Calculations on C6Ge5Si3 (space group Cm, No. 8) with PET-MAD-S 1.6 (machine-learned potential) (remark: without LO-TO splitting) yield a highest optical phonon frequency at Γ of 859 cm^-1.